DFT results

K2LiNbO4 [P21/c], (001) surface by r2SCAN (remark: on (001), next to K, Nb and O) → DFT-r2SCAN reaction barrier for H₂ dissociation from the adsorbed molecular precursor 1.17 eV, activation barrier Ea for dissociative adsorption of H₂(g) calculated with the r2SCAN functional 1.097 eV, r2SCAN TS energy for H₂ dissociation relative to the gas-phase molecule and clean surface 1.10 eV
La₂SnTe(001) slab [C2/c] by r2SCAN (remark: on (001), next to La) → DFT-r2SCAN reaction barrier for H₂ dissociation from the adsorbed molecular precursor 0.39 eV, activation barrier Ea for dissociative adsorption of H₂(g) calculated with the r2SCAN functional 0.229 eV, r2SCAN TS energy for H₂ dissociation relative to the gas-phase molecule and clean surface 0.23 eV